First-principles data

Calculations on gaseous TaS⁺ (cation of: tantalum monosulfide) with ωB97M-V//ωB97X-D3(BJ) (remark: a ground state's spin is unsure) yield a ground-state multiplicity of 3. With transition-state theory on optB88-vdW//r2SCAN+rVV10, we obtain for pyridine adsorbed on a-Si3N4 with 4.3 NH2/nm² and 4.3 NH/nm² (simulation cell cross-section 1.16 nm²) (remark: not checked against measurements; one patch of a glass that a learned potential made; the slab has a lower form) a molecular desorption activation energy from the local Arrhenius slope at 250 °C of 0.63 eV, a log10 of the rate constant for non-dissociative desorption in s⁻¹ at 150 °C of 9.5, a log10 of the rate constant for non-dissociative desorption in s⁻¹ at 250 °C of 10.9, a log10 of the rate constant for non-dissociative desorption in s⁻¹ at 350 °C of 11.9 and a log10 of the rate constant for non-dissociative desorption in s⁻¹ at 450 °C of 12.6.